DFT results

CH3CH2I(a) → CH2CH2I(a) + H(a) on Ru(0001) precovered with 1.3 2,4-dimethylpentadienyl/nm², 1.59 nm² cell, dmpd: 2,4-dimethylpentadienyl
functional: harmonic transition-state theory on optB88-vdW//rev-vdW-DF2
remark: the same calculation in rev-vdW-DF2 missed its lab check on clean surfaces' barriers; any barrier to entering the layer is left out; the saddle is mainly another motion than the bond's breaking; may be too fast, as any rise to the separated fragments isn't counted; a reactant or product has no intact minimum; further bonds break past the saddle
log10 of the reactive uptake coefficient at 300 °C, excluding site blocking by the layer: 0.0

the reaction H2O2* → OOH* + H* on Rh(111) precovered with 1.9 acac per nm², 1.57 nm² cell, acac: acetylacetonate
functional: harmonic transition-state theory on RPBE//rev-vdW-DF2
remark: any barrier to entering the layer is left out; only an estimate, as no saddle converged; may be too fast, as any rise to the separated fragments isn't counted; a reactant or product has no intact minimum; further bonds break past the saddle
log10 of the reactive uptake coefficient at 300 °C, excluding site blocking by the layer: -8.2

HCOOH* dissociation to CHOH* and O* on the Mo(110) surface with 2.3 preadsorbed EtCp ligands per nm², supercell area of 1.75 nm²
functional: harmonic transition-state theory on RPBE//rev-vdW-DF2
remark: any barrier to entering the layer is left out
log10 of the reactive uptake coefficient at 300 °C, excluding site blocking by the layer: -6.9

the reaction Ir(acac)3* → Ir(acac)2* + acac* on Ir(211) precovered with 5.5 H per nm², 1.82 nm² cell, acac: acetylacetonate
functional: harmonic transition-state theory on r2SCAN+rVV10//rev-vdW-DF2
remark: the same calculation in rev-vdW-DF2 missed its lab check on clean surfaces' barriers; any barrier to entering the layer is left out; DFT didn't follow the whole path; may be too fast, as any rise to the separated fragments isn't counted
log10 of the reactive uptake coefficient at 300 °C, excluding site blocking by the layer: 0.0